Simulation summary

Task: estimate the transition-state theory on rev-vdW-DF2//r2SCAN+rVV10 (no better than guessing on published processes) result for the initial uptake of bis(cyclopentadienyl)ruthenium after the inhibitor acetylacetone (enol) (100 Pa; a full layer wherever it stays) on bare TiN(100) vs. a-SiO2, σ(OH) = 4.1 nm⁻² (precursor at 10 Pa) (remark: this method missed its lab check on sticking probabilities; first steps on ideal surfaces, not a film's selectivity; one patch of a glass that a learned potential made; the slab has a lower form; this approach missed its lab check on selectivity; uptake on TiN(100) may be too low).
Answer: log10 of the uptake rate on TiN(100) over that on SiO2 at 150 °C -46.8, log10 of the uptake rate on TiN(100) over that on SiO2 at 250 °C -38.7 and log10 of the uptake rate on TiN(100) over that on SiO2 at 350 °C -33.1